DFT results

1. BaMgRh2N2 (P4/mmm), on the lattice of CaMgRh2N2: HSE06 lowest optical phonon frequency at Γ (imaginary shown as negative) -69.00 cm⁻¹
2. MgZrGa2 (P4/mmm): vdW-DF-C09 lowest optical phonon frequency at Γ (imaginary shown as negative) 127.1 cm⁻¹
3. GaAl2PSb2 (P3m1): PBEsol lowest optical phonon frequency at Γ (imaginary shown as negative) 44.25 cm⁻¹
4. Be3Cd3SeTe5 (P3m1): PBEsol lowest optical phonon frequency at Γ (imaginary shown as negative) 19.55 cm⁻¹
5. SnGe6Si (I-4), +1% biaxial strain in the (001) plane: GFN1-xTB (tight binding) lowest optical phonon frequency at Γ (imaginary shown as negative) 58.45 cm⁻¹
6. Ti2GaN (R-3m): r2SCAN lowest optical phonon frequency at Γ (imaginary shown as negative) 133.8 cm⁻¹
7. CsGeTeS2 (P1): optB88-vdW lowest optical phonon frequency at Γ (imaginary shown as negative) 33.05 cm⁻¹
8. InGa3AlSb5 (R3m): r2SCAN lowest optical phonon frequency at Γ (imaginary shown as negative) 30.79 cm⁻¹